First-principles data

Compound, Symmetry, System, Method, Computed VBM–CBM gap [eV]
Y₃Ru₂In, "P4/mmm, No. 123", -, r²SCAN, 0.00
(112̄0) CdHgZnTe₃ surface, "P3m1, No. 156", 6.7 Å film, HSE06@PBE, 1.94
(112̄0) Zn₂Al₃ surface, "P3̄m1, No. 164", 9.8 Å film, HSE, 0.00
(112̄0) ScInN₂ surface, "P3m1, No. 156", 8.9 Å film, HISS, 2.51
InAlPAs, Pmm2, -, r²SCAN, 1.56
(112̄0) LiCeCu₂P₂ surface, "P3̄m1, No. 164", 7.9 Å film, LDA, 0.00
MgSc₂B₆, "P6/mmm, No. 191", -, HSEsol, 0.00
Hf₂ZrS₄Se₂, "Cm, No. 8", "two-dimensional crystal, 1 layer", rVV10, 0.88
AuSb₂S₂, "P2₁/m, No. 11", "two-dimensional crystal, 2 layers", MS-B86bl, 0.00
RhPd, -, "thin (112̄0)-oriented layer, about 10 Å thick, with Li for the outermost Pd", GGA-PBEsol, 0.00
ScPd6Sn2, P-62m, -, r²SCAN, 0.00
CaY₅Ru₄, "P4/mmm, No. 123", -, HSE, 0.00